{"formula": "phosphorus-doped oxide (PSG) with 1 P per 8 Si (Si32P4O74 cell)", "case": "reaction Si-O + H2O → Si-OH + H-O of one molecule with one Si-O bond, saddle-point geometry for one typical bond, originally r(Si–O) = 1.62 Å, θ(Si–O–Si) = 137°, CN(attacked Si) = 4 O, CN(leaving O) = 2 Si", "xc": "r2SCAN+rVV10", "remark": "the glass is a bond-switching model", "imaginary vibrational frequency with the remaining glass atoms frozen [cm^-1]": 878, "Si–O distance (attacked atom to leaving atom) [Å]": 2.00, "internuclear distance r between the attacked silicon and the oxygen of the attacking molecule [Å]": 1.76, "r(O_mol···H_transferred) [Å]": 1.22, "d(O_leaving–H_transferred) [Å]": 1.20}